DFT results

crystal  space group  theory  result
triclinic Bi8As8O23  P1  r2SCAN+rVV10  rigidity modulus 28 GPa; modulus of elasticity 67 GPa
hexagonal CsHfW2Si6N12  P-62m  r²SCAN  rigidity modulus 52 GPa; modulus of elasticity 135 GPa
LiZn3InS5  P1  HSE  computed energy gap 3.20 eV
cubic Pa3P4  I-43d  r²SCAN  computed energy gap 0.00 eV